r2SCAN+rVV10 predicts that F/Pd(111) with 5.1 F atoms nm⁻² adsorbed on the originally clean surface (periodic surface cell, 0.79 nm² in area) (remark: from a provisional projection; its electronic state is in doubt; r2SCAN+rVV10's magnetism here may be an artefact) has an average F-Pd ICOHP for added F at an fcc hollow site bonded to 3 Pd of -1.16 eV and an average ICOBI-derived bond order between an added F atom in an fcc hollow and its 3 bonded Pd neighbors of 0.15. r2SCAN molecular dynamics gives the recoil ejection of OH from the surface of HF-modified a-HfO2 (2.5 HF per nm² added to the bare surface) (single trajectory, recoil energy 8.592 eV, whole OH group kicked along the outward surface normal, 3 O–Hf bonds to the surface, group's O atom 1.76 Å below the topmost atom, 1.19 nm² cell, 0 K) (remark: a learned potential made the glass) an atomic-sphere magnetic moment of the OH group at t = 62.18 fs of 0.50 μB and an atomic-sphere magnetic moment of the OH group at t = 76.51 fs of 0.50 μB. PBEsol on r2SCAN+rVV10 geometries gives a ferroelectric Pca2_1 Hf0.5Zr0.5O2(001) film sandwiched between O-terminated IrO2(100) electrodes under short-circuit conditions (8 cation planes thick, ordered alloy, rutile IrO2 strained to fit the film, abrupt single-domain model, polarization counted from cubic fluorite, with 1/2 O removed for each outermost cation at its top interface, polarized away from the top interface) (remark: not checked against measurements; the reference film became distorted at an interface; includes any change in the interface's reconstruction) a reduction energy of the stoichiometric interface (relative to O2 at 0 K, uncorrected) of 2.67 eV per O removed. rev-vdW-DF2 gives the band of the O-H stretch of OH bonded to Mg and Si (one mode per cell) at the reacting site after the step O-SiMe3* + MgCp2 → O-Mg(C5H5)* + Si(C5H5)Me3 (earlier: SiMe3(NMe2) binds at O-H and loses NMe2 as HNMe2) on (101) surface of α-cristobalite SiO2 with 4.9 Q³ silanols/nm² (computational cell 1.6 nm² in area) (remark: not checked against measurements; the product may have lower forms) an integrated IR absorption intensity per cell, polarised along the surface normal of 31 km/mol. r2SCAN+rVV10 gives a surface O atom (bonded to Ga, and to Si of the adsorbate; 1.2 Å above the adsorbate-free surface's top heavy atom) beside reacted Si2Cl6 (split into Cl4Si2 (on O) and 2 × Cl (on Ga)) on bare β-Ga2O3(010) (coverage 0.73 per nm²) (remark: the surface is metastable, as it has a lower form; other products may be lower) an O–Ga bond length of 1.79 Å and a distance from surface O to the bonded Si atom of the adsorbate of 1.60 Å. harmonic transition-state theory on rev-vdW-DF2 gives CF3CO(a) → CCF3(a) + O(a) on the Ir(100) facet (remark: this method missed its lab check on barriers) a log10 k_fwd (s⁻¹) at 200 °C of 6.6, a log10 k_fwd (s⁻¹) at 300 °C of 7.8, a log10 k_fwd (s⁻¹) at 400 °C of 8.6 and a log10 of the reverse rate constant in s⁻¹ at 300 °C, per site at unit coverages of 4.8. HISS predicts that substitutional carbon (C_O) with additional hydrogen near the a-HfO2/a-InGaZnO4 heterointerface (d_int = 1.0 Å (in a-InGaZnO4, from interface #2)) (remark: one site in one model; a metastable level in HSE06; the glass itself may hold the carrier; the passivant doesn't stay bonded at the defect; includes a wider rearrangement of the stack; the same calculation in HSE06 missed its lab check) has a thermodynamic transition level ε(+4/+3) relative to the valence band maximum of amorphous InGaZnO4 of 2.97 eV. r2SCAN-D4//ωB97X-D3(BJ) gives the gas-phase addition MoO2Cl2 + SiH3N(CH3)2 → MoO(N(CH3)2)(SiH3O)Cl2 (remark: not checked against measurements) a H(products) − H(reactants) at 298 K of -85.8 kJ/mol.